{"compound": "amorphous In-Zn-O with In:Zn = 2:1", "system": "O atom (neighbours Zn at 1.97 Å (which has 4 O), Zn at 1.98 Å (4 O), In at 2.06 Å (4 O), In at 2.35 Å (6 O)), sample 5, generated by quenching, no defect introduced, smeared by 1 eV, energy axis anchored to the peak position measured for ZnO", "method": "r2SCAN with a full core hole", "remark": "not checked against measurements; a learned potential made the glass", "maximum cross-section σ_max of the 1st of 3 O K-edge absorption peaks [Mb]": 0.97, "maximum cross-section σ_max of O K-edge absorption peak 2 of 3 [Mb]": 0.72, "photoabsorption cross-section σ at the 3rd of 3 O K-edge peaks [Mb]": 0.60}
{"compound": "4H-SiC", "space_group": "P63mc", "system": "Mg atom occupying a Si lattice site complexed with F at an interstitial site (Mg_Si–F_i), most stable geometry for each charge state", "method": "DD-r2SCAN", "remark": "the spin is unsure; not checked against measurements", "relaxation volume (charge state +1, electron reservoir at the VBM) [Å^3]": 15.0, "relaxation volume of the defect with charge +1, electron chemical potential at the CBM [Å^3]": 15.5, "strain derivative of the defect formation energy, dE_f/dε, for biaxial tension in the (001) plane, q = +1, E_F at the VBM [meV/%]": -343, "strain derivative of the defect formation energy for uniaxial stress along [100] (tensile strain positive), charge state +1, E_F at the VBM, minimum over defect orientations [meV/%]": -137, "max ∂E_form/∂ε for [100] uniaxial stress, tension positive, maximum taken over orientations, charge state q = +1, ε_F = VBM [meV/%]": -137}
{"compound": "adsorbed CH3C(CH3)O on Pt(111)", "method": "rev-vdW-DF2", "minimum adsorbate–surface O–Pt distance [Å]": 2.18, "maximum C-C bond length within the adsorbate [Å]": 1.50, "intra-adsorbate C–O bond length [Å]": 1.24}
{"compound": "amorphous multicomponent oxide with In, Ga and Zn cations in a mole ratio of 2:3:1", "system": "In atom (bonded to 5 O and 1 H; to 6 O without the defect; 2.14 Å from the defect) at an O vacancy holding two H (charge 0; as two H on metals; the missing O was bonded to 2 In and 2 Ga; nearest metals Ga at 2.2 Å, In at 2.3 Å, In at 2.4 Å, Ga at 2.5 Å and In at 3.4 Å)", "method": "r²SCAN", "remark": "not checked against measurements; a learned potential made the glass; with the core hole its sign may differ", "initial-state chemical shift of the In 1s binding energy from its mean in the defect-free film [eV]": -0.17, "initial-state ΔBE(In 1s) vs. the same atom without the defect [eV]": 0.07}